Simulation summary

DFT (r2SCAN) gives Ir1 Mn1 Ni1 Ti1 [P4$_2$/mmc] a formation energy of -0.58 eV/atom.
PBE+U gives CdZnCr3O8 [P63mc] a formation energy of -1.85 eV/atom.